Simulation summary

* CuHg<sub>2</sub>BSe<sub>4</sub> (space group No. 82), (1 1 0) facet: r²SCAN+rVV10 specific surface energy 0.44 J/m2
* La8Sc7InO24 (space group P-1), (11-1) surface: r2SCAN specific surface energy 1.31 J/m2
* intermetallic TaW<sub>5</sub> (space group No. 65), (3 3 1) facet: r2SCAN specific surface energy 3.70 J/m2
* intermetallic Y<sub>2</sub>Pt<sub>3</sub>Cu (space group No. 194), (10-13) facet: r2SCAN specific surface energy 1.57 J/m2
* yttrium silver tin antimonide (YAgSnSb) (space group No. 129), (1 1 2) facet: r2SCAN specific surface energy 0.78 J/m2
* copper aluminum sulfide (CuAl<sub>2</sub>S<sub>4</sub>) (space group No. 227), (3 1 1) facet: r2SCAN specific surface energy 0.43 J/m2
* Heusler Ru<sub>2</sub>TaGa (space group No. 225), (1 0 0) facet: r²SCAN+rVV10 specific surface energy 3.51 J/m2
* magnesium palladium fluoride (MgPdF<sub>6</sub>) (space group No. 148), (01-15) facet: r²SCAN+rVV10 specific surface energy 0.80 J/m2